Crystal, System, Method, Remark, Result
reaction Pt(CH3)3(Cp)* → Pt(CH3)3* + (Cp)* on Si-terminated PtSi(011) (axes b < a < c) precovered with 3.8 N(CH3)2 per nm², 1.58 nm² surface supercell, optB88-vdW//rev-vdW-DF2, the same calculation in rev-vdW-DF2 missed its lab check on clean surfaces' barriers; DFT didn't follow the whole path, energy barrier for the surface reaction from the adsorbed initial state 1.23 eV; saddle-point energy with respect to the gaseous reactant 0.51 eV
the reaction MoO2Cl2* → MoO2Cl* + Cl* on Mo(321) precovered with 5.4 Si per nm², 1.11 nm² cell, RPBE//rev-vdW-DF2, "it may split as it lands; the barrier may be too high, as the path starts above the reactants' lowest state", energy barrier for the surface reaction from the adsorbed initial state 0.47 eV
dissociation step *Zn(C₂H₅)₂ → *Zn(C₂H₅) + *C₂H₅ on the (110) facet of W, -, rev-vdW-DF2, this method missed its lab check; it probably has a faster way to split, energy barrier for the surface reaction from the adsorbed initial state 0.02 eV; saddle-point energy with respect to the gaseous reactant -1.80 eV
reaction Rh(acac)(cod)* → Rh(CH3C(O)CHC(CH2)O)(cod)* + H* on Rh(111) precovered with 7.6 O per nm², "1.57 nm² cell, acac: acetylacetonate, cod: 1,5-cyclooctadiene", r2SCAN+rVV10//rev-vdW-DF2, "the same calculation in rev-vdW-DF2 missed its lab check on clean surfaces' barriers; the layer rearranges into a higher form than its reference, and a lower one may exist; the layer has a lower arrangement that the search missed; the search may have missed a lower arrangement of the layer; the slab's lower magnetic state isn't used", energy barrier for the surface reaction from the adsorbed initial state 0.55 eV
conversion of adsorbed Cu(acac)2 into adsorbed Cu(acac) plus adsorbed acac on Al-terminated θ-CuAl₂(001) covered beforehand with 1.6 CH₃CH(CH₂)CH₃ per nm², "1.83 nm² cell, acac: acetylacetonate", r2SCAN+rVV10//rev-vdW-DF2, the same calculation in rev-vdW-DF2 missed its lab check on clean surfaces' barriers; the surface itself rearranges; a bond is so stretched that an adsorbate may be little more than its pieces; the layer rearranges into a lower form than its reference; an adsorbed state may be short-lived; it may split as it lands; counts from the reactant's rearranged layer, energy barrier for the surface reaction from the adsorbed initial state 0.04 eV
hydrogen loss from adsorbed SiH₃OCH(CH₃)₂ (SiH₃OCH(CH₃)₂* → SiH₂OCH(CH₃)₂* + H*) on the Si/Ti-terminated C54-TiSi₂(131) slab with bulk axes a < b < c, -, rev-vdW-DF2, this method missed its lab check, energy barrier for the surface reaction from the adsorbed initial state 0.00 eV; saddle-point energy with respect to the gaseous reactant -1.92 eV
Si₃H₈* dissociation into SiH₃SiHSiH₃* and H* on Si-terminated NiSi₂(111) with 8.7 preadsorbed Cl atoms per nm², 1.15 nm² surface supercell, RPBE//rev-vdW-DF2, "the surface itself rearranges; the reactant is unbound in this method, so this means little", energy barrier for the surface reaction from the adsorbed initial state 2.69 eV
reaction SiH₂Cl₂* → SiHCl₂* + H* on Ru/Si-terminated CsCl-type RuSi(110) precovered with 7.2 Cl per nm², 0.97 nm² surface supercell, rev-vdW-DF2, "this method missed its lab check on clean surfaces' barriers; the layer rearranges into a higher form than its reference, and a lower one may exist; the surface itself rearranges", energy barrier for the surface reaction from the adsorbed initial state 0.36 eV
"dmap release from adsorbed Al(dmap)I2, Al(dmap)I2* → AlI₂* + dmap*, on Al-terminated NiAl(100)", dmap: 1-dimethylamino-2-propoxide, optB88-vdW//rev-vdW-DF2, "the same calculation in rev-vdW-DF2 missed its lab check; close to its periodic image, so may depend on the cell's size", energy barrier for the surface reaction from the adsorbed initial state 0.70 eV; saddle-point energy with respect to the gaseous reactant -2.37 eV
CH₃NC(CH₃)(O)O* dissociation to CH₃NC(CH₃)O* + O* at the (111) surface of copper, -, optB88-vdW//rev-vdW-DF2, the same calculation in rev-vdW-DF2 missed its lab check, energy barrier for the surface reaction from the adsorbed initial state 0.15 eV
the reaction (CH3)2NNH2* → N(CH3)2* + NH2* on Ir(111) precovered with 2.9 CH2CHCH2 per nm², 1.03 nm² cell, r2SCAN+rVV10//rev-vdW-DF2, "the same calculation in rev-vdW-DF2 missed its lab check on clean surfaces' barriers; the layer rearranges into a higher form than its reference, and a lower one may exist", "energy barrier for the surface reaction from the adsorbed initial state 0.27 eV; transition-state energy relative to that on the clean surface, both referenced to the gas phase 0.80 eV"
the reaction Hf(NH)F3* → HfF3* + NH* on Hf/N-terminated HfN(100), -, r2SCAN+rVV10//rev-vdW-DF2, the same calculation in rev-vdW-DF2 missed its lab check, energy barrier for the surface reaction from the adsorbed initial state 2.47 eV
reaction Mo((CH3)3CN)(N(CH3)2)2* → Mo(N(CH3)2)2* + (CH3)3CN* on Mo/Si-terminated tetragonal MoSi2(110), -, optB88-vdW//rev-vdW-DF2, the same calculation in rev-vdW-DF2 missed its lab check, energy barrier for the surface reaction from the adsorbed initial state 1.10 eV
the reaction Ni(EtCp)2* → Ni(cyclo[C(CHCH3)CHCHCHCH])(EtCp)* + H* on Al-terminated Ni2Al3(10-11), -, r2SCAN+rVV10//rev-vdW-DF2, the same calculation in rev-vdW-DF2 missed its lab check, energy barrier for the surface reaction from the adsorbed initial state 1.14 eV; saddle-point energy with respect to the gaseous reactant -0.66 eV
the reaction Ti(CH3)2Cp2* → Ti(cyclo[CCHCHCHCH])(CH3)2(Cp)* + H* on N/Ti-terminated TiN(100), -, RPBE//rev-vdW-DF2, "the reactant is unbound in this method, so this means little; the top lies below the separated reactants or products", energy barrier for the surface reaction from the adsorbed initial state 1.57 eV
elementary step Si(CH₃)₃* → Si(CH₃)₂* + CH₃* over Al/Cu-terminated η2-CuAl(001) with lattice axes ordered b < c < a, -, RPBE//rev-vdW-DF2, -, energy barrier for the surface reaction from the adsorbed initial state 1.00 eV